We ran r2SCAN+rVV10 on orthorhombic AlK₃Sb₂ (Ibam, #72) and found that its centre of gravity of the occupied Sb 5p states with respect to the top of the valence band is -1.26 eV.
When orthorhombic CrCuHfS₄ (Imma, #74) is calculated with r2SCAN, the centre of gravity of the occupied S 3p states with respect to the top of the valence band is -3.63 eV.
When CsNiHfS3 (P-1) is calculated with r2SCAN, the centre of gravity of the occupied S 3p states with respect to the top of the valence band is -3.58 eV.
When cubic Br₆CuRhTl₂ (Fm-3m, #225) is calculated with r2SCAN+rVV10, the centre of gravity of the occupied Rh 4d states with respect to the top of the valence band is -1.82 eV, the per-atom electron population of the occupied Br(4p) states is 5.3 and the centre of gravity of the occupied Br 4p states with respect to the top of the valence band is -2.39 eV.
We ran r2SCAN+rVV10 on monoclinic Ba₃In₂Sb₄ (C2/c, #15) and found that its centre of gravity of the occupied Sb 5s states with respect to the top of the valence band is -8.83 eV, its per-atom electron population of the occupied Sb(5p) states is 4.3 and its centre of gravity of the occupied Sb 5p states with respect to the top of the valence band is -1.84 eV.
We ran r2SCAN+rVV10 on monoclinic AgRbSSe₂Zr (P2₁/m, #11) and found that its centre of gravity of the occupied Se 4p states with respect to the top of the valence band is -2.62 eV, its per-atom electron population of the occupied S(3p) states is 4.8 and its centre of gravity of the occupied S 3p states with respect to the top of the valence band is -3.17 eV.
We ran r2SCAN+U+rVV10 on monoclinic Br₆LiMnTl₂ (P2₁/c, #14) and found that its centre of gravity of the occupied Br 4p states with respect to the top of the valence band is -1.85 eV.
When monoclinic GeTe₆V (C2/m, #12) is calculated with r2SCAN+rVV10, the centre of gravity of the occupied Te 5s states with respect to the top of the valence band is -11.38 eV, the per-atom electron population of the occupied Te(5p) states is 4.1 and the centre of gravity of the occupied Te 5p states with respect to the top of the valence band is -3.09 eV.
When orthorhombic Br₅HNa₂Sn (Cmc2₁, #36) is calculated with r2SCAN+rVV10, the centre of gravity of the occupied Br 4p states with respect to the top of the valence band is -2.45 eV.
We ran r2SCAN on monoclinic AgLi₂PaSe₄ (P2/m, #10) and found that its centre of gravity of the occupied Se 4p states with respect to the top of the valence band is -2.85 eV.
When monoclinic As₂GaK₂ (P2₁/c, #14) is calculated with r2SCAN+rVV10, the centre of gravity of the occupied As 4s states with respect to the top of the valence band is -10.10 eV, the per-atom electron population of the occupied As(4p) states is 4.0 and the centre of gravity of the occupied As 4p states with respect to the top of the valence band is -1.98 eV.
We ran r2SCAN+rVV10 on rhombohedral AcI₆Na₂Rb (R3, #146) and found that its centre of gravity of the occupied I 5p states with respect to the top of the valence band is -0.85 eV.